Computed values

The reaction Si2Cl6 → Si2Cl5* + Cl* at a full inhibitor layer of butanethiol (bound by BuSH → C4H9S* + ½ H2; 6.1 per nm²) on bare W(110) (1.48 nm² cell, gas at 10 Pa) was studied in transition-state theory on rev-vdW-DF2//r2SCAN+rVV10 (remark: not checked against measurements; from a constrained structure, not a true saddle; the inhibitors move aside, over an unknown barrier; with estimated vibrations), where its log10 of the surface reaction rate constant relative to the adsorbed state, k in s⁻¹, T = 400 °C equals -39.9.
Within transition-state theory on optB88-vdW//r2SCAN+rVV10, the reaction [C12H28NSi]* + Ru(EtCp)2 → EtCp* + [C12H28NSi]Ru(EtCp)* (Ru(EtCp)2 = bis(ethylcyclopentadienyl)ruthenium) at a full inhibitor layer of (dimethylamino)dimethyl(octyl)silane (bound by SiMe2(nOct)(NMe2) → SiC12H28N* + ½ H2; 1.9 per nm²), less one molecule per cell, on bare Ru(0001) (1.57 nm² cell, gas at 10 Pa) (remark: not checked against measurements; a structure isn't fully relaxed; from a constrained structure, not a true saddle; the reference layer relaxed to a lower form; with estimated vibrations) is found to have a log10 of the surface reaction rate constant relative to the adsorbed state, k in s⁻¹, T = 250 °C of -27.3.
Within transition-state theory on rev-vdW-DF2//r2SCAN+rVV10, the reaction O-H* + CCTBA → O-Co2(CO)6(C6H10·H)* (CCTBA = dicobalt hexacarbonyl tert-butylacetylene) on methyl-functionalized amorphous SiO₂ (model of SiOCH) with 2.8 Si-CH₃/nm² and 1.4 OH/nm² (1.45 nm² slab cell, gas phase at 10 Pa) (remark: this method missed its lab check on sticking probabilities; a lower path may exist; one patch of a glass that a learned potential made; the slab may have a lower form; with estimated vibrations) is found to have a log10 of the surface reaction rate constant relative to the adsorbed state, k in s⁻¹, T = 250 °C of -7.2.
Within transition-state theory on rev-vdW-DF2//r2SCAN+rVV10, the reaction LaCp3 → C15H14La* + H* (by C-H scission, on the surface's metal atoms; LaCp3 = tris(cyclopentadienyl)lanthanum) at a full inhibitor layer of butanethiol (bound by BuSH → C4H9S* + ½ H2; 5.6 per nm²) on bare (100) face of TiN (1.78 nm² slab cell, gas phase at 10 Pa) (remark: not checked against measurements; from a constrained structure, not a true saddle; other bonds change too; the inhibitors move aside, over an unknown barrier; the reference layer relaxed to a lower form; with estimated vibrations) is found to have a log10 of the surface reaction rate constant relative to the adsorbed state, k in s⁻¹, T = 250 °C of -52.8.
Within transition-state theory on rev-vdW-DF2//r2SCAN+rVV10, the reaction Ru(dmpd)2 → Ru(dmpd)* + dmpd* (Ru(dmpd)2 = bis(2,4-dimethylpentadienyl)ruthenium) at a full inhibitor layer of butanethiol (bound by BuSH → C4H9S* + ½ H2; 6.1 per nm²) on bare Cu(111) (1.48 nm² cell, gas at 10 Pa) (remark: not checked against measurements; a surface atom is drawn up, over an unknown barrier; from a constrained structure, not a true saddle; with estimated vibrations) is found to have a log10 of the surface reaction rate constant relative to the adsorbed state, k in s⁻¹, T = 250 °C of -25.1.
The reaction [C4H9S]* + GaMe3 → Me* + [C4H9S]GaMe2 (GaMe3 = trimethylgallium) at a full inhibitor layer of butanethiol (bound by BuSH + OH* → C4H9S* + H2O; 3.3 per nm²) on non-crystalline HfO₂ with 6.7 surface OH groups per square nanometer (1.19 nm² slab cell, gas phase at 10 Pa) was studied in transition-state theory on HSE06-D3(BJ)//r2SCAN+rVV10 (remark: not checked against measurements; from a constrained structure, not a true saddle; one patch of a glass that a learned potential made; the products lie above the transition state; with estimated vibrations), where its log10 of the surface reaction rate constant relative to the adsorbed state, k in s⁻¹, T = 250 °C equals 0.3.